DFT results

At the r2SCAN meta-GGA level, Cs2GeO3 [C2/m] shows a rigidity modulus of 9 GPa and an elastic modulus (E) of 24 GPa. According to r2SCAN+rVV10, InGa$_{2}$P$_{3}$ [Cmc2$_{1}$] has a rigidity modulus of 47 GPa and an elastic modulus (E) of 120 GPa. According to r2SCAN meta-GGA, Ta3N2 [R-3c] has a rigidity modulus of 138 GPa and an elastic modulus (E) of 362 GPa. At the r2SCAN+rVV10 level, Sr3PdH4O [P4/mmm] shows a rigidity modulus of 29 GPa and an elastic modulus (E) of 75 GPa. According to r2SCAN meta-GGA, Ba6Mg11F34 [P-1] has a rigidity modulus of 38 GPa and an elastic modulus (E) of 96 GPa. According to r2SCAN meta-GGA, YRu$_{2}$Sb [Fm$\bar{3}$m] has a rigidity modulus of 89 GPa and an elastic modulus (E) of 227 GPa. At the r2SCAN+rVV10 level, WTeSe [P$\bar{3}$m1] shows a rigidity modulus of 35 GPa and an elastic modulus (E) of 84 GPa. At the r2SCAN meta-GGA level, alpha-HfW$_{2}$O$_{8}$ shows a rigidity modulus of 34 GPa and an elastic modulus (E) of 93 GPa. According to r2SCAN meta-GGA, Cu8Al [I4/mmm] has a rigidity modulus of 56 GPa and an elastic modulus (E) of 150 GPa. According to r2SCAN+U, BaCu$_{3}$O$_{4}$ [Cmmm] has a rigidity modulus of 41 GPa and an elastic modulus (E) of 107 GPa. According to DFT (PBEsol), HfNb$_{5}$InSb [Pmm2] has a rigidity modulus of 41 GPa and an elastic modulus (E) of 113 GPa. At the r2SCAN meta-GGA level, ThHTe [P4/nmm] shows a rigidity modulus of 34 GPa and an elastic modulus (E) of 89 GPa.